{"formula": "TaMoS3Te", "sg": "P2/m", "xc": "vdW-DF-cx", "DOS within ~0.4 eV of E_F [states/eV per atom]": 0.479}
{"formula": "CoNi3Cu2", "sg": "P-3m1", "case": "(0001) surface, 6.1 Å film", "xc": "r2SCAN meta-GGA", "work function φ [eV]": 5.20}